First-principles data

| Compound | Symmetry | Case | Method | Remark | Result |
|---|---|---|---|---|---|
| zirconium interstitial in amorphous W39Si23N38 | - | relaxed from the largest voids, site-averaged | DFT-r2SCAN | not checked against measurements; a learned potential made the glass; the glass settled further at some sites | solution energy referenced to bulk Zr -2.04 eV |
| iridium oxide (IrO2) | No. 136 | Cl trapped at a vacancy of Ir, Cl uptake from HCl with H2 evolution, at a site bordered by 4 O, counting the cost of creating the vacancy by moving one Ir to its elemental phase | RPBE on rescaled r2SCAN geometries | not checked against measurements | E_sol (no ZPE) 6.11 eV; impurity solution energy after r2SCAN zero-point correction 6.11 eV |
| phosphorus interstitial in amorphous NbN | - | relaxed from the largest voids, site-averaged | DFT-r2SCAN | not checked against measurements; a learned potential made the glass; the glass settled further at some sites | solution energy referenced to bulk P 0.76 eV |
| tungsten carbide (WC) | No. 187 | interstitial He, preferred site, He with 3 W and 6 C as neighbors, referenced to gas-phase He | RPBE on rescaled r2SCAN geometries | not checked against measurements | E_sol (no ZPE) 5.66 eV; impurity solution energy after r2SCAN zero-point correction 5.80 eV |